Simulation summary

formula & space group & system & expt. & theory & remark & E_vac − E_CBM [eV] \\
\hline
RhSbSe₄ & No. 12 & isolated sheet, 4 layers & - & rVV10 & - & 5.17 \\
(112̄0)-oriented As₂Mg₂Sr surface & No. 164 & 8.8 Å film & - & r²SCAN & - & 2.72 \\
(001)-oriented Au₂I₄RbTl surface & No. 23 & 4.3 Å film & - & PBEsol & - & 3.00 \\
CuGeO₃ & - & isolated sheet & - & PBEsol & - & 6.04 \\
(001)-oriented O₆Ta₂Ti surface & No. 136 & 8.9 Å film & - & PBEsol & - & 3.76 \\
(010)-oriented ordered Cd₀.₂₅Zn₀.₇₅Te surface & No. 8 & 8.7 Å film & - & PBEsol & - & 3.50 \\
SrTeO4 & - & (100) film, about 8 Å thick & - & r²SCAN & - & 4.71 \\
(100)-oriented As₄BeMgSn₂ surface & No. 82 & 11.6 Å film & - & PBEsol & - & 3.97 \\
(110)-oriented xenotime-type AsO₄Sc surface & - & 4.8 Å film & - & PBEsol & - & 4.62 \\
ordered SnS₀.₅Se₀.₅ & No. 26 & isolated sheet, 4 layers & - & HSE06@PBE & doubtful & 3.66 \\
(112̄0)-oriented AsBaHMg surface & No. 156 & 6.8 Å film & - & HSE06 & - & 2.16 \\
Sb₂SiTe₄ & No. 166 & isolated sheet, 2 layers & - & optPBE-vdW & - & 4.36 \\
alpha-cristobalite SiO2 & P41212 & (001) surface, 8.8 Å film & SiO2 (amorphous): electron affinity 0.9 eV (300 K, approximate) & SCAN+rVV10 & - & 4.21 \\
(010)-oriented As₃BiSe₆ surface & No. 11 & 5.7 Å film & - & HSE06 & - & 4.67 \\
(010)-oriented ordered Cd₀.₅Zn₀.₅Se₀.₅Te₀.₅ surface & No. 9 & 17.2 Å film & - & HISS & - & 3.78 \\
(101̄0)-oriented CdMgSe₃Zn surface & No. 186 & 7.2 Å film & - & LDA & - & 4.23 \\
Ag2PdSnF8 & P-1 & (110) surface, 11.2 Å film & - & vdW-DF-cx & - & 5.61 \\
Sr4PbSe5 & I4/m & (100) surface, 4.9 Å film & - & HISS+SOC & - & 3.42 \\
CaTlBr3 & - & sheet & - & r²SCAN & - & 2.43 \\
ZrPtSSe3 & - & sheet & - & PBEsol & doubtful & 4.74 \\
(010)-oriented Bi₃SbSe₆ surface & No. 11 & 4.1 Å film & - & r²SCAN & - & 3.68 \\
(010)-oriented FeRhS₄ surface & No. 14 & 11.0 Å film & - & r2SCAN+rVV10 & - & 4.78 \\
(112̄0)-oriented Ca₂SnTe₃ surface & No. 164 & 11.1 Å film & - & HSE06 & - & 3.09 \\
(110)-oriented half-Heusler GeNiTi surface & No. 216 & 11.9 Å film & - & rVV10 & - & 4.24 \\